Computed values

| formula | system | theory | remark | equilibrium charge state for E$_{F}$ at E$_{V}$ of β-Ga$_{2}$O$_{3}$ [e] | favored defect charge state with the Fermi level at E$_{C}$ of β-Ga$_{2}$O$_{3}$ [e] |
|---|---|---|---|---|---|
| an O vacancy near the interface of amorphous SiO2 on β-Ga2O3(010) | 2.4 Å into the β-Ga2O3 from interface 1, at a site bonded to 4 Ga | HISS | one site in one model; shallow levels aren't counted | 2 | 0.00 |
| interstitial O near the interface of amorphous Al2O3 on β-Ga2O3(-201) | 0.7 Å into the β-Ga2O3 from interface 1, bonded to 3 Ga at charge +1, bonded to 3 Ga at charge -2 | HISS | one site in one model; shallow levels aren't counted; the defect moves or rebonds away from this site; its depth differs with its charge | 1 | -2 |